First-principles data

Compound, Symmetry, Case, Functional, Remark, Result
GeSb2Se2Te2, -, "bismuth dopant on a tellurium site (BiTe) (site 1 of 2) in a sheet, on 1 of 8 sublattice sites", rVV10, "doubtful: the moment doesn't fit the electron count, so bands are partly filled on this k-mesh", net spin moment of the cell 0.521 μB; largest spin moment on one atom 0.061 μB
RbPb2I5, "I4/mcm, tetragonal", "selenium dopant on an iodine site (SeI) (4-fold site), 5% Se doping", LDA, -, net spin moment of the cell 0.982 μB; largest spin moment on one atom 0.693 μB
K3TaO8, "I-42m, tetragonal", "neutral potassium vacancy (VK) (4-fold site), periodic cell with 24 atoms", PBEsol, -, net spin moment of the cell 1 μB; largest spin moment on one atom 0.077 μB
Cs2LiInCl4, "P4mm, tetragonal", "tellurium dopant on a chlorine site (TeCl) (next to 1 Li), on 1 of 16 sublattice sites", PBE, -, net spin moment of the cell 1.004 μB; largest spin moment on one atom 0.426 μB
wurtzite AlN, -, "neutral nitrogen vacancy (VN), periodic cell with 36 atoms", PBE+D3(BJ), -, net spin moment of the cell 1 μB; largest spin moment on one atom 0.051 μB
Li2TaNbO6, "R3, rhombohedral", "mercury dopant on a lithium site (HgLi) (site 1 of 2), on 1 of 8 sublattice sites", PBEsol, doubtful, net spin moment of the cell 0.325 μB; largest spin moment on one atom 0.074 μB
In4P3As, "P1, triclinic", "lead dopant on an indium site (PbIn) (site 1 of 4), on 1 of 16 sublattice sites", HSE06, doubtful, net spin moment of the cell 0.000 μB; largest spin moment on one atom 0.000 μB
In2GaAlO6, "P-6m2, hexagonal", "zinc dopant on a gallium site (ZnGa), on 1 of 4 sublattice sites", r²SCAN, -, net spin moment of the cell 1 μB; largest spin moment on one atom 0.171 μB
GeSiN2O, Cm, "In substituting for Si, 1 in 6", PBE, -, net spin moment of the cell 1 μB; largest spin moment on one atom 0.163 μB
hexagonal La2O3, -, "neutral lanthanum vacancy (VLa), periodic cell with 30 atoms", PBEsol, doubtful, net spin moment of the cell 2.995 μB
wurtzite MgTe, -, "arsenic dopant on a tellurium site (AsTe), on 1 of 18 sublattice sites", HSE06, doubtful, net spin moment of the cell 1 μB
B1 LiF, -, "zinc dopant on a lithium site (ZnLi), on 1 of 27 sublattice sites", r²SCAN, -, net spin moment of the cell 1 μB; largest spin moment on one atom 0.230 μB
Na6ZnSe4, "P63mc, hexagonal", "phosphorus dopant on a selenium site (PSe) (7-fold site), on 1 of 16 sublattice sites", PBEsol, -, net spin moment of the cell 1 μB; largest spin moment on one atom 0.234 μB
LaTaO4, Cmc21, "N substituting for O (site 1 of 4), 6.25% N", PBE, -, net spin moment of the cell 1 μB
pyrite-type HAlO2, -, "nitrogen dopant on an oxygen site (NO), on 1 of 16 sublattice sites", PBE+D3, -, net spin moment of the cell 1 μB; largest spin moment on one atom 0.840 μB
MgZnO2, "R3m, rhombohedral", "manganese dopant on a zinc site (MnZn), on 1 of 7 sublattice sites", PBE, -, net spin moment of the cell 5.001 μB; largest spin moment on one atom 4.315 μB
LiGeTaO5, "C2/c, monoclinic", "neutral tantalum-on-germanium antisite defect (TaGe), periodic cell with 32 atoms", PBEsol, -, net spin moment of the cell 0.999 μB; largest spin moment on one atom 0.252 μB
AlBN2, R3m, "Zn substituting for Al, 1 in 7", r²SCAN, -, net spin moment of the cell 1 μB; largest spin moment on one atom 0.136 μB
CoNi3Al4, "P4/mmm, tetragonal", "gold dopant on a cobalt site (AuCo), on 1 of 4 sublattice sites", PBEsol, doubtful, net spin moment of the cell 1.394 μB
FeAsS, P21/c, "Sn substituting for As, 25% Sn", LDA, doubtful, net spin moment of the cell 0.386 μB; largest spin moment on one atom 0.145 μB
WMo3Se4Te4, "P3m1, trigonal", "bismuth dopant on a tellurium site (BiTe) (site 2 of 4), on 1 of 12 sublattice sites", LDA, doubtful, net spin moment of the cell 0.001 μB; largest spin moment on one atom 0.000 μB
GeBiSbTe4, -, "hafnium dopant on an antimony site (HfSb) in a sheet, on 1 of 4 sublattice sites", PBEsol, doubtful, net spin moment of the cell 0.298 μB; largest spin moment on one atom 0.045 μB
LiZnSb, F-43m, "Sn substituting for Sb, 1 in 8", r²SCAN, doubtful, net spin moment of the cell 0.407 μB; largest spin moment on one atom 0.064 μB
Ga4Al2N3P3, "P3m1, trigonal", "neutral phosphorus self-interstitial (P_i), periodic cell with 36 atoms", PBEsol, "doubtful: the moment doesn't fit the electron count, so bands are partly filled on this k-mesh", net spin moment of the cell 0.775 μB; largest spin moment on one atom 0.147 μB